Simulation summary

According to r²SCAN+rVV10, Bi2Te2BrCl (P3m1) has an ab-plane effective electron mass of 0.17 m0 and an electron effective mass along c of 0.96 m0.
According to r²SCAN, InCr5Se8 (Cm, no. 8) has an electron effective mass along the b axis of 0.98 m0, an effective electron mass at 19° to the a* axis of 1.3 m0 and an electron effective mass m_e* at 19° from c of 2.9 m0.
At the r²SCAN level, CmTaO4 (P2/c, no. 13) shows an electron effective mass at 8° from [10−1] of 1.4 m0, an electron effective mass along the b axis of 3.5 m0 and an electron effective mass at 10° from [101] of 8.6 m0.
At the r²SCAN+rVV10 level, BaIn2Te4 (I4/m, no. 87) shows an ab-plane effective electron mass of 0.43 m0 and an electron effective mass along c of 0.26 m0.
At the r²SCAN+rVV10 level, BaAg2SiSe3S (Cm, no. 8) shows a m_e* at 6° from a of 0.30 m0 and an effective mass of electrons in the plane perpendicular to that direction of 0.18 m0.
According to r²SCAN+rVV10, Tl3LaCe2Se6 (C2/m, no. 12) has a m_e* at 3° from a of 11 m0, an electron effective mass along the b axis of 15 m0 and an electron effective mass at 3° from the normal to the ab plane of 22 m0.
At the r²SCAN level, Cs2KGa3F12 (R-3m, no. 166) shows an ab-plane effective electron mass of 0.52 m0 and an electron effective mass along c of 0.63 m0.
At the r²SCAN level, Li2P3 (C2/m, no. 12) shows an electron effective mass along the b axis of 0.24 m0, an electron effective mass at 7° from [10−1] of 0.34 m0 and an electron effective mass at 10° from [101] of 0.72 m0.
At the r²SCAN+rVV10 level, Bi5O7Br (Cmce, no. 64) shows an electron effective mass along c of 0.64 m0, an effective mass of electrons along the crystallographic a axis of 1.1 m0 and an electron effective mass along the b axis of 1.6 m0.
At the r²SCAN+U+rVV10 level, NaIn2CrCl6 (P21/c, no. 14) shows an electron effective mass along the b axis of 1.9 m0, an effective mass of electrons along the crystallographic a axis of 2.2 m0 and a conduction-band effective mass normal to the (001) plane of 14 m0.
At the r²SCAN level, NaSrRuO4 (I4mm, no. 107) shows an ab-plane effective electron mass of 0.18 m0.
According to r²SCAN, niobium dioxyfluoride (Imma, no. 74) has an electron effective mass along the b axis of 0.52 m0, an electron effective mass along c of 0.72 m0 and an effective mass of electrons along the crystallographic a axis of 1.4 m0.
At the r²SCAN level, Na3InCr2S6 (C2/m, no. 12) shows a [101]-direction electron mass of 1.3 m0, an electron effective mass along the b axis of 2.5 m0 and an electron effective mass at 4° from [10−1] of 2.9 m0.
At the r²SCAN level, NH4Li2Be2F7 (Pnma) shows an electron effective mass along the b axis of 0.64 m0, an electron effective mass along c of 0.65 m0 and an effective mass of electrons along the crystallographic a axis of 0.67 m0.
According to r²SCAN+rVV10, CeIBr3 (C2/m, no. 12) has an electron effective mass along the b axis of 25 m0.
At the r²SCAN+U level, CoCrF5 (Immm) shows an effective mass of electrons along the crystallographic a axis of 1.1 m0, an electron effective mass along c of 5.5 m0 and an electron effective mass along the b axis of 5.8 m0.